KFePuS3 (P21/m) / r2SCAN+rVV10 / ΔH_f: -1.5 eV per atom
Zn5Ba (Pnma) / r²SCAN / ΔH_f: -0.3 eV per atom
Ga5Co2Zr (I4/mmm) / r²SCAN / DOS at E_F: 0.38 per eV per atom
AlNiLiF6 (P4_2nm) / r2SCAN+U / m_e* (DOS): 49 m₀ / CB effective density of states at room temperature: 8.7e+21 cm⁻³ / energy of the next same-spin conduction band above the lowest conduction band: 0.00 eV / effective hole mass for density of states calculations: 27 m₀ / effective density of states for holes at room temperature: 3.5e+21 cm⁻³ / valence-band separation E_v1 − E_v2 within the VBM spin channel: 0.00 eV
CuYLaSi3 (Fmmm) / r²SCAN / average volume of lanthanum atoms by Bader partitioning: 21.7 Å^3 / average volume of yttrium atoms by Bader partitioning: 16.5 Å^3 / average volume of copper atoms by Bader partitioning: 17.5 Å^3 / average volume of silicon atoms by Bader partitioning: 21.7 Å^3
C5H11Cl2N3 (P2_1) / HSE / theoretical band gap: 5.7 eV
BaRh2P4O14 (P-1) / r²SCAN / average volume of barium atoms by Bader partitioning: 24.5 Å^3 / average volume of rhodium atoms by Bader partitioning: 11.7 Å^3 / average volume of phosphorus atoms by Bader partitioning: 2.9 Å^3 / average volume of oxygen atoms by Bader partitioning: 14.6 Å^3
LaY6Te8 (Fm-3m) / r2SCAN+rVV10 / bare intraband plasma frequency ħω_p: 3.91 eV / lowest plasmon frequency: 15.71 eV / solar absorptance at zero transmittance: 56 % / T_vis of a 10 nm film: 72 % / ⟨ε_2^inter⟩ (800–2500 nm): 3.7
PuU3Tl4Se8 (R-3m) / r2SCAN+rVV10 / average volume of thallium atoms by Bader partitioning: 31.3 Å^3 / average volume of uranium atoms by Bader partitioning: 22.5 Å^3 / average volume of plutonium atoms by Bader partitioning: 22.1 Å^3 / average volume of selenium atoms by Bader partitioning: 33.1 Å^3
SnRhCuSe4 (Imma) / HSE / theoretical band gap: 0.8 eV
PaCrCd4O8 (R3m) / r2SCAN+U shifted to the HSE06 gap / long-wavelength index of refraction: 2.18 / ε_∞: 4.73 / index of refraction at 589 nm: 2.33 / Δn(λ → ∞): 0.013 / Δn at 589 nm: 0.000 / photon energy at which the direct absorption coefficient reaches 1 μm⁻¹: 2.37 eV
RuZnO4 (P2/c) / r²SCAN / net magnetic moment μ: 0.0 μB/atom
TiGeSi (Fdd2) / r²SCAN / bare intraband plasma frequency ħω_p: 5.17 eV / lowest of the three principal unscreened plasma energies: 4.97 eV / lowest plasmon frequency: 18.88 eV / solar absorptance at zero transmittance: 45 % / T_vis of a 10 nm film: 22 % / spectral width of the hyperbolic regime: 0.00 eV
Bi4YLa2Ca (P2/m) / r2SCAN+rVV10 / density of states at the Fermi level with spin-orbit coupling: 0.41 per eV per atom
AuTa (P4/nmm) / r²SCAN / σ_abs/V for a small spherical nanoparticle in water at λ = 400–700 nm: 14 μm²/μm³ / σ_abs/V for a small spherical nanoparticle in water at λ = 700–1350 nm: 5.9 μm²/μm³
ThFeBr6 (C2/c) / HSE / theoretical min. direct gap: 3.68 eV / theoretical electronic band gap E_g with SOC included: 3.64 eV